Within HSE06 on r2SCAN geometries, an O atom (bonded to 1 In and 2 Ga; 2.80 Å from the defect) at an O vacancy holding two H (charge 0; as two H on metals; the missing O was bonded to 2 In and 1 Ga; nearest metals Ga at 1.8 Å, In at 2.1 Å, In at 2.5 Å, Ga at 3.0 Å and Zn at 3.0 Å) in non-crystalline In–Ga–Zn oxide with [In]:[Ga]:[Zn] = 2:3:1 (remark: such values missed their lab check; a learned potential made the glass) is found to have a ¹⁷O C_Q of 6.02 MHz. An O atom (bonded to 3 In and 1 Zn; 2.96 Å from the defect) at an O vacancy (charge 0; the missing O was bonded to 1 Ga and 2 Zn; nearest metals Ga at 1.4 Å, Zn at 1.5 Å, Zn at 2.1 Å, Zn at 3.1 Å and In at 3.5 Å) in non-crystalline In–Ga–Zn oxide with [In]:[Ga]:[Zn] = 2:1:3 was studied in HSE06 on r2SCAN geometries (remark: such values missed their lab check; a learned potential made the glass; the sign means little, as η is near 1), where its ¹⁷O C_Q equals 3.37 MHz. An O atom (bonded to 1 In, 1 Ga and 1 Zn; 3.67 Å from the defect) at an O vacancy holding one H (charge -1; as H on metal; the missing O was bonded to 2 In and 1 Ga; nearest metals In at 1.8 Å, In at 1.8 Å, Ga at 2.1 Å, In at 3.1 Å and Ga at 3.2 Å) in amorphous In-Ga-Zn oxide (In:Ga:Zn = 4:2:3) was studied in HSE06 on r2SCAN geometries (remark: such values missed their lab check; a learned potential made the glass; it may ionize in a larger cell; metals trap two of the electrons, and in HSE06 such forms are almost never as stable as charge +1), where its ¹⁷O C_Q equals 4.41 MHz. An O atom (bonded to 2 In and 2 Zn; 3.39 Å from the defect) at an O vacancy with one H 3.5 Å away (charge -1; as H on metal; the missing O was bonded to 1 In and 3 Zn; the metals nearest to the vacant site are Zn at 1.5 Å, Zn at 2.0 Å, Zn at 2.1 Å, In at 2.1 Å and In at 3.5 Å) in amorphous indium zinc oxide with an atomic In:Zn ratio of 1:3 was studied in HSE06 on r2SCAN geometries (remark: such values missed their lab check; a learned potential made the glass; it may ionize in a larger cell; metals trap two of the electrons, and in HSE06 such forms are almost never as stable as charge +1), where its ¹⁷O C_Q equals -2.22 MHz. An O atom (neighbours In at 2.08 Å (which has 5 O), In at 2.09 Å (5 O), Zn at 2.13 Å (3 O), In at 2.45 Å (6 O); 3.12 Å from the defect) at an O vacancy holding two H (charge 0; as two H on metals; the missing O was bonded to 2 In and 2 Zn; nearest metals In at 2.1 Å, Zn at 2.3 Å, In at 2.4 Å, Zn at 2.6 Å and Zn at 3.7 Å) in amorphous In-Ga-Zn oxide (In:Ga:Zn = 5:1:3) was studied in r2SCAN (remark: such values missed their lab check; a learned potential made the glass), where its ¹⁷O C_Q equals 3.31 MHz and its electric field gradient asymmetry parameter equals 0.25. An O atom (bonded to 4 In; 2.90 Å from the defect) at interstitial H (charge +1; as a hydroxyl; nearest metals Zn at 2.3 Å, In at 2.4 Å, In at 2.4 Å, In at 2.6 Å and In at 3.7 Å) in amorphous indium zinc oxide with an atomic In:Zn ratio of 5:1 was studied in r2SCAN (remark: such values missed their lab check; a learned potential made the glass), where its ¹⁷O C_Q equals -1.33 MHz and its electric field gradient asymmetry parameter equals 0.79. Within HSE06 on r2SCAN geometries, an O atom (neighbours Ga at 1.82 Å (which has 4 O), Ga at 1.85 Å (4 O), Zn at 2.16 Å (3 O); 2.55 Å from the defect) at an O vacancy holding one H (charge -1; as H on metal; the missing O was bonded to 4 Zn; nearest metals Zn at 1.6 Å, Zn at 1.8 Å, Zn at 1.8 Å, Zn at 2.3 Å and Zn at 3.1 Å) in non-crystalline In–Ga–Zn oxide with [In]:[Ga]:[Zn] = 1:3:6 (remark: such values missed their lab check; a learned potential made the glass; metals trap two of the electrons, and in HSE06 such forms are almost never as stable as charge +1) is found to have a ¹⁷O C_Q of 5.31 MHz and an electric field gradient asymmetry parameter of 0.37. An O atom (bonded to 2 Ga and 1 Zn; 3.26 Å from the defect) at interstitial H (charge +1; as a hydroxyl; nearest metals Ga at 2.4 Å, Ga at 2.4 Å, Ga at 2.8 Å, Ga at 3.0 Å and Ga at 3.1 Å) in amorphous gallium zinc oxide with an atomic Ga:Zn ratio of 5:1 was studied in LAK on r2SCAN geometries (remark: such values missed their lab check; a learned potential made the glass), where its ¹⁷O C_Q equals 3.99 MHz. An O atom (bonded to 1 In and 3 Ga at 1.91 to 2.13 Å) in non-crystalline In–Ga–Zn oxide with [In]:[Ga]:[Zn] = 3:2:1 (quenched structure 7, no defects) was studied in HSE06 on r2SCAN geometries (remark: such values missed their lab check; a learned potential made the glass), where its ¹⁷O C_Q equals 1.61 MHz. An O atom (bonded to 2 In and 2 Zn; 3.73 Å from the defect) at interstitial H (charge +1; as a hydroxyl; nearest metals Zn at 2.5 Å, In at 2.7 Å, Zn at 3.0 Å, Zn at 3.1 Å and Ga at 3.4 Å) in InGaZnO₄ in a low-density amorphous state at 5.24 g/cm³ was studied in r2SCAN (remark: such values missed their lab check; a learned potential made the glass; includes a lasting rearrangement of the glass), where its ¹⁷O C_Q equals 2.04 MHz and its electric field gradient asymmetry parameter equals 0.38. Within r2SCAN, an O atom (bonded to 2 Ga and 1 Zn; 3.32 Å from the defect) at an O vacancy holding two H (charge +2; as one H on metal and a hydroxyl; the missing O was bonded to 4 Zn; nearest metals Zn at 1.8 Å, Zn at 1.9 Å, Zn at 2.1 Å, Zn at 2.4 Å and Zn at 3.4 Å) in amorphous gallium zinc oxide with an atomic Ga:Zn ratio of 1:2 (remark: such values missed their lab check; a learned potential made the glass) is found to have a ¹⁷O C_Q of 4.58 MHz and an electric field gradient asymmetry parameter of 0.57. An O atom (bonded to 3 Ga at 1.82 to 2.06 Å) in a-Ga₂O₃ (quenched structure 8, no defects) was studied in HSE06 on r2SCAN geometries (remark: such values missed their lab check; a learned potential made the glass), where its ¹⁷O C_Q equals 6.37 MHz. Within HSE06 on r2SCAN geometries, an O atom (bonded to 1 In and 2 Ga; 3.20 Å from the defect) at an O vacancy (charge +2; the missing O was bonded to 3 Ga; nearest metals Ga at 1.6 Å, Ga at 2.0 Å, Ga at 2.1 Å, In at 2.9 Å and Ga at 3.6 Å) in amorphous indium gallium oxide with an atomic In:Ga ratio of 1:5 (remark: such values missed their lab check; a learned potential made the glass) is found to have a ¹⁷O C_Q of 5.16 MHz. An O atom (bonded to 4 Zn; to 5 Zn without the defect; 3.94 Å from the defect) at interstitial H (charge -1; as a hydroxyl; nearest metals Zn at 2.4 Å, Zn at 2.5 Å, Zn at 2.5 Å, Zn at 2.8 Å and Zn at 3.1 Å) in amorphous gallium zinc oxide with an atomic Ga:Zn ratio of 1:5 was studied in r2SCAN (remark: such values missed their lab check; a learned potential made the glass; it may ionize in a larger cell; metals trap two of the electrons, and in HSE06 such forms are almost never as stable as charge +1; the sign means little, as η is near 1), where its ¹⁷O C_Q equals 3.48 MHz and its electric field gradient asymmetry parameter equals 0.94. Within HSE06 on r2SCAN geometries, an O atom (bonded to 1 In and 2 Ga; 3.04 Å from the defect) at an O vacancy holding one H (charge -1; as H on metal; the missing O was bonded to 1 In and 2 Ga; nearest metals Ga at 1.8 Å, Ga at 2.0 Å, In at 2.4 Å, Ga at 2.8 Å and In at 3.1 Å) in amorphous indium gallium oxide with an atomic In:Ga ratio of 2:1 (remark: such values missed their lab check; a learned potential made the glass; it may ionize in a larger cell; metals trap two of the electrons, and in HSE06 such forms are almost never as stable as charge +1) is found to have a ¹⁷O C_Q of 5.37 MHz. Within r2SCAN, an O atom (bonded to 4 In at 2.15 to 2.26 Å) in amorphous In-Ga-Zn oxide (In:Ga:Zn = 3:1:1) (defect-free, quenched sample 7) (remark: such values missed their lab check; a learned potential made the glass) is found to have a ¹⁷O C_Q of -1.79 MHz and an electric field gradient asymmetry parameter of 0.30. An O atom (bonded to 2 In and 2 Ga; 3.93 Å from the defect) at an O vacancy (charge +2; the missing O was bonded to 1 In and 2 Ga; nearest metals Ga at 2.1 Å, Ga at 2.4 Å, Ga at 2.8 Å, In at 3.2 Å and Ga at 3.4 Å) in amorphous In-Ga oxide (In:Ga = 1:2) was studied in LAK on r2SCAN geometries (remark: such values missed their lab check; a learned potential made the glass; includes a lasting rearrangement of the glass), where its ¹⁷O C_Q equals -1.70 MHz. Within HSE06 on r2SCAN geometries, an O atom (bonded to 3 Ga; 2.89 Å from the defect) at an O vacancy with one H 2.6 Å away (charge -1; as H on metal; the missing O was bonded to 1 In and 2 Ga; the metals nearest to the vacant site are Ga at 1.4 Å, In at 1.9 Å, Ga at 2.1 Å, Zn at 3.1 Å and Ga at 3.4 Å) in non-crystalline In–Ga–Zn oxide with [In]:[Ga]:[Zn] = 1:4:1 (remark: such values missed their lab check; a learned potential made the glass; metals trap two of the electrons, and in HSE06 such forms are almost never as stable as charge +1) is found to have a ¹⁷O C_Q of 5.81 MHz. An O atom (bonded to 1 In and 3 Zn; 3.00 Å from the defect) at interstitial H (charge +1; as a hydroxyl; nearest metals Zn at 2.2 Å, Zn at 2.3 Å, Zn at 2.4 Å, Zn at 2.5 Å and Zn at 2.6 Å) in amorphous In-Zn oxide (In:Zn = 1:5) was studied in HSE06 on r2SCAN geometries (remark: such values missed their lab check; a learned potential made the glass), where its ¹⁷O C_Q equals -3.75 MHz. Within HSE06 on r2SCAN geometries, an O atom (bonded to 3 In and 1 Zn; 3.47 Å from the defect) at an O vacancy (charge +2; the missing O was bonded to 2 In and 1 Ga; nearest metals In at 2.0 Å, In at 2.3 Å, Ga at 2.5 Å, In at 3.1 Å and In at 3.4 Å) in non-crystalline In–Ga–Zn oxide with [In]:[Ga]:[Zn] = 2:1:1 (remark: such values missed their lab check; a learned potential made the glass; includes a lasting rearrangement of the glass) is found to have a ¹⁷O C_Q of -2.93 MHz. Within HSE06 on r2SCAN geometries, an O atom (bonded to 3 In and 1 Zn at 2.07 to 2.25 Å) in amorphous In-Zn oxide (In:Zn = 2:1) (defect-free, quenched sample 3) (remark: such values missed their lab check; a learned potential made the glass) is found to have a ¹⁷O C_Q of -2.36 MHz. An O atom (bonded to 4 Zn at 1.96 to 2.13 Å) in amorphous In-Ga-Zn oxide (In:Ga:Zn = 1:1:4) (defect-free, quenched sample 5) was studied in r2SCAN (remark: such values missed their lab check; a learned potential made the glass), where its ¹⁷O C_Q equals 3.37 MHz and its electric field gradient asymmetry parameter equals 0.53. An O atom (bonded to 2 In, 1 Ga and 1 Zn; 3.91 Å from the defect) at interstitial H (charge +1; as a hydroxyl; nearest metals Zn at 2.4 Å, Zn at 2.5 Å, Zn at 2.7 Å, Zn at 2.8 Å and Ga at 3.1 Å) in non-crystalline In–Ga–Zn oxide with [In]:[Ga]:[Zn] = 3:1:2 was studied in LAK on r2SCAN geometries (remark: such values missed their lab check; a learned potential made the glass; the sign means little, as η is near 1), where its ¹⁷O C_Q equals -2.96 MHz. Within r2SCAN, an O atom (bonded to 2 In and 1 Ga; 3.97 Å from the defect) at interstitial H (charge -1; as H on metal; nearest metals In at 1.9 Å, In at 2.0 Å, Zn at 2.5 Å, In at 3.0 Å and In at 3.6 Å) in non-crystalline In–Ga–Zn oxide with [In]:[Ga]:[Zn] = 10:1:1 (remark: such values missed their lab check; a learned potential made the glass; usually not the lowest form at this charge) is found to have a ¹⁷O C_Q of 5.46 MHz and an electric field gradient asymmetry parameter of 0.24. An O atom (bonded to 1 In and 3 Ga; 3.21 Å from the defect) at an O vacancy holding one H (charge -1; as H on metal; the missing O was bonded to 3 In and 1 Ga; nearest metals Ga at 1.7 Å, In at 2.0 Å, In at 2.4 Å, In at 2.7 Å and In at 2.9 Å) in amorphous In-Ga oxide (In:Ga = 1:1) was studied in HSE06 on r2SCAN geometries (remark: such values missed their lab check; a learned potential made the glass; the structure isn't a minimum in HSE06; it may ionize in a larger cell; metals trap two of the electrons, and in HSE06 such forms are almost never as stable as charge +1), where its ¹⁷O C_Q equals -2.85 MHz. Within r2SCAN, an O atom (bonded to 2 Ga and 1 Zn at 1.84 to 1.98 Å) in amorphous In-Ga-Zn oxide (In:Ga:Zn = 2:1:2) (defect-free, quenched sample 7) (remark: such values missed their lab check; a learned potential made the glass) is found to have a ¹⁷O C_Q of 3.98 MHz and an electric field gradient asymmetry parameter of 0.69. Within LAK on r2SCAN geometries, an O atom (bonded to 1 In, 1 Ga and 2 Zn; 3.16 Å from the defect) at interstitial H (charge +1; as a hydroxyl; nearest metals Ga at 2.7 Å, Ga at 2.7 Å, In at 2.8 Å, In at 2.8 Å and In at 3.0 Å) in non-crystalline In–Ga–Zn oxide with [In]:[Ga]:[Zn] = 4:1:1 (remark: such values missed their lab check; a learned potential made the glass) is found to have a ¹⁷O C_Q of -2.89 MHz. Within r2SCAN, an O atom (bonded to 1 In, 2 Ga and 1 Zn at 1.98 to 2.23 Å) in non-crystalline In–Ga–Zn oxide with [In]:[Ga]:[Zn] = 1:3:2 (quenched structure 8, no defects) (remark: such values missed their lab check; a learned potential made the glass) is found to have a ¹⁷O C_Q of 2.29 MHz and an electric field gradient asymmetry parameter of 0.50. An O atom (bonded to 1 In and 2 Zn at 1.92 to 2.07 Å) in amorphous In-Zn oxide (In:Zn = 1:2) (defect-free, quenched sample 3) was studied in HSE06 on r2SCAN geometries (remark: such values missed their lab check; a learned potential made the glass), where its ¹⁷O C_Q equals 4.63 MHz. An O atom (bonded to 4 In; 2.59 Å from the defect) at interstitial H (charge -1; as H on metal; nearest metals In at 1.9 Å, In at 2.0 Å, In at 2.9 Å, In at 3.3 Å and In at 3.4 Å) in amorphous In2O3 was studied in HSE06 on r2SCAN geometries (remark: such values missed their lab check; a learned potential made the glass; the structure isn't a minimum in HSE06; usually not the lowest form at this charge), where its ¹⁷O C_Q equals 2.76 MHz. An O atom (bonded to 2 In and 2 Zn; 3.35 Å from the defect) at an O vacancy holding one H (charge -1; as H on metal; the missing O was bonded to 1 In and 2 Zn; nearest metals Zn at 1.7 Å, Zn at 1.9 Å, In at 2.1 Å, Zn at 3.3 Å and Zn at 3.5 Å) in amorphous In-Zn oxide (In:Zn = 1:1) was studied in r2SCAN (remark: such values missed their lab check; a learned potential made the glass; it may ionize in a larger cell; metals trap two of the electrons, and in HSE06 such forms are almost never as stable as charge +1), where its ¹⁷O C_Q equals -2.56 MHz and its electric field gradient asymmetry parameter equals 0.71. An O atom (bonded to 1 In and 3 Zn; 3.62 Å from the defect) at interstitial H (charge -1; as a hydroxyl; nearest metals Zn at 2.5 Å, Zn at 2.6 Å, Ga at 2.7 Å, In at 2.7 Å and In at 2.8 Å) in non-crystalline In–Ga–Zn oxide with [In]:[Ga]:[Zn] = 5:1:6 was studied in r2SCAN (remark: such values missed their lab check; a learned potential made the glass; it may ionize in a larger cell; metals trap two of the electrons, and in HSE06 such forms are almost never as stable as charge +1; includes a lasting rearrangement of the glass), where its ¹⁷O C_Q equals -2.56 MHz and its electric field gradient asymmetry parameter equals 0.78.